{"compound": "clean (111) surface of platinum with adsorbed chlorotrimethylsilane", "system": "associative (non-dissociative) adsorption at 0.94 nm⁻²", "method": "r2SCAN+rVV10", "remark": "at best metastable, as a reacted form is lower in r2SCAN+rVV10", "shortest Cl-Pt bond length between adsorbate and surface [Å]": 2.60, "largest change in d(Si–Cl) from the free to the adsorbed molecule [Å]": 0.054}